{"compound": "rhombohedral Rb₂Na(CO₃)₂", "space_group": "R3̄m", "method": "r2SCAN", "intensity reflection coefficient at 450 nm [%]": 3, "intensity reflection coefficient at 550 nm [%]": 1, "intensity reflection coefficient at 633 nm [%]": 13, "intensity reflection coefficient at 650 nm [%]": 12}